Calculated properties

monoclinic La3Ca3As2PS3 (#8)
functional: LDA
mh* (harmonic average over directions): 0.546 m₀